TaVAl2 (P4/mmm) by DFT-r2SCAN → colour CIELAB (L*) 79, colour CIELAB (a*) 2, colour CIELAB (b*) 6, colour CIELAB (C*) 6
Ta₆PtSn (Pm3̄) by DFT-r2SCAN → colour CIELAB (L*) 84, colour CIELAB (a*) -1, colour CIELAB (b*) 7, colour CIELAB (C*) 7
Ba2ZnGa5 (Cmcm) by DFT-r2SCAN → colour CIELAB (L*) 78, colour CIELAB (a*) -1, colour CIELAB (b*) 0.00, colour CIELAB (C*) 1
Zr₃Ir₂CuZnGa₂ (Amm2) by DFT-r2SCAN → colour CIELAB (L*) 78, colour CIELAB (a*) 2, colour CIELAB (b*) 1, colour CIELAB (C*) 2